DFT results

hexagonal WCo₇(0001) surface in P6̄m2, #187 by r²SCAN => F adsorption energy (r2SCAN) -1.618 eV
tetragonal Ti₂WGa(001) surface in P4/mmm, #123 by r²SCAN => F adsorption energy (r2SCAN) -2.238 eV
rhombohedral Hf₈C₅ in R3̄m, #166 by r²SCAN (remark: −3.24 eV on another face) => F adsorption energy (r2SCAN) -2.927 eV
tetragonal CoNiAl₂(102) surface in P4/mmm, #123 by r²SCAN => F adsorption energy (r2SCAN) -0.966 eV
Zr4SiC3 in P63/mmc, (0001) surface, slab: large by r²SCAN => F adsorption energy (r2SCAN) -3.31 eV
orthorhombic Hf₅Ge₄(010) surface in Pnma, #62 by r²SCAN => F adsorption energy (r2SCAN) -2.691 eV
Cr5Si in Cmmm, (001) surface by r²SCAN => F adsorption energy (r2SCAN) -1.784 eV
niobium(110) surface by r²SCAN => F adsorption energy (r2SCAN) -2.155 eV
monoclinic HfTa₅C₄(112̄) surface in C2/m, #12 by r²SCAN => F adsorption energy (r2SCAN) -2.637 eV
hexagonal Ti₅Sn₃O(101̄0) surface in P6₃/mcm, #193, slab: large by r²SCAN => F adsorption energy (r2SCAN) -2.391 eV
cubic Ti₄Cu₂O(111) surface in Fd3̄m, #227 by r²SCAN => F adsorption energy (r2SCAN) -3.026 eV
orthorhombic DyFe₅B₂(103) surface in Immm, #71 by r²SCAN => F adsorption energy (r2SCAN) -2.069 eV
hexagonal Nb₄ZnGaC₂(101̄0) surface in P6̄m2, #187, slab: large by r²SCAN => F adsorption energy (r2SCAN) -2.49 eV
hexagonal Hf₃Ta₂Ge₃C(0001) surface in P6₃/mcm, #193, slab: large by r²SCAN => F adsorption energy (r2SCAN) -2.53 eV
HfIr2 in I41/amd, (116) surface by r²SCAN => F adsorption energy (r2SCAN) -2.092 eV
trigonal ScTa₂O₆(101̄0) surface in P321, #150 by r²SCAN => F adsorption energy (r2SCAN) -2.982 eV
hexagonal ZrCoSn(112̄1) surface in P6̄2m, #189 by r²SCAN => F adsorption energy (r2SCAN) -2.105 eV
D023 titanium trialuminide(114) surface in I4/mmm, #139, slab: large by r²SCAN => F adsorption energy (r2SCAN) -1.703 eV
tetragonal Zr₂Ga in I4/mcm, #140 by r²SCAN => F adsorption energy (r2SCAN) -2.623 eV
Ti6Pb2O in P-3m1, (0001) surface by r²SCAN => F adsorption energy (r2SCAN) -2.967 eV
tetragonal ZrTiAs₂(001) surface in P4/mmm, #123, slab: large by r²SCAN => F adsorption energy (r2SCAN) -1.739 eV
cubic MnCu₃(111) surface in Pm3̄m, #221 by r²SCAN => F adsorption energy (r2SCAN) -0.70 eV
HfZr2O in Pnna by r²SCAN => F adsorption energy (r2SCAN) -3.251 eV
orthorhombic Ti₃CO₂ in Fddd, #70 by r²SCAN => F adsorption energy (r2SCAN) -2.376 eV